DFT results

Compound	Symmetry	Case	Method	Result
tetragonal Ge2Hf	P4/nmm	-	r2SCAN	D_calc 9.63 g/cm³; energy relative to the most stable decomposition products 189 meV/atom; cohesive energy (E_coh) 5.00 eV atom⁻¹; DOS at the Fermi level 0.58 per eV per atom
rhombohedral B2HfO6Sr	R-3	-	r2SCAN	computed bandgap 5.86 eV
trigonal Ru3SiZn2	P-3m1	-	r2SCAN	B_0 225 GPa
Ni9Pt2Sb	P-3m1	-	r2SCAN	E_f -0.07 eV atom⁻¹
Na3GaO2(O2)	P-1	-	r2SCAN	computed minimum direct band gap 3.06 eV
silica sodalite (SiO2)	Im-3m	-	DD-r2SCANH	DD-r2SCANH minimum direct gap minus fundamental gap 0.00 eV
hexagonal C2HfTeZr2	P63/mmc	-	r2SCAN	magnetic moment 0.00 μB per atom
monoclinic CaLa5N21OSi12	Cm	-	HSE06	computed minimum direct band gap 4.41 eV; D_calc 4.61 g/cm³; energy relative to the most stable decomposition products 22 meV/atom
monoclinic AgCs2S3TeV	Cc	neutral Ag vacancy (Vac_Ag), Ag-rich	r2SCAN	defect formation energy 1.18 eV
Ag4(SO4)Te	P213	-	HSE06	computed bandgap 1.62 eV
orthorhombic Mg2O3Zn	Pnma	-	r2SCAN+U, scaled to measurement	r²SCAN+U emission energy E_em of Mn²⁺ 1.67 eV
orthorhombic BrS2ScSn	Pnma	-	r2SCAN+rVV10	computed bandgap 1.91 eV
tetragonal Ni2Pd4Pt3	I4mm	-	r2SCAN	elastic shear modulus 81 GPa; Young's modulus of elasticity 217 GPa
orthorhombic AlCoNb	Pnma	-	r2SCAN	elastic shear modulus 97 GPa; Young's modulus of elasticity 246 GPa
Bi16AuZr15O56	P1	-	r2SCAN	E_f -2.47 eV atom⁻¹
orthorhombic Al4Ge3O24Sb4Si	Pmm2	-	r2SCAN+rVV10	E_f -2.31 eV atom⁻¹